Calculations on the reaction O-H* + Hf(NEtMe)4 → O-Hf(NEtMe)3* + HNEtMe (first ligand exchange) on α-cristobalite SiO2(101) surface with a single-silanol density of 4.9 nm⁻² (slab model with a 1.63 nm² lateral cell) with RPBE//r2SCAN+rVV10 (remark: r2SCAN+rVV10 missed its lab check on barriers; a barrierless path may exist; a lower path may exist; other bonds change too) yield a reverse barrier (from the adsorbed products) of 1.24 eV and an overall barrier (largest rise from any state to a later one, desorption included) of 0.64 eV.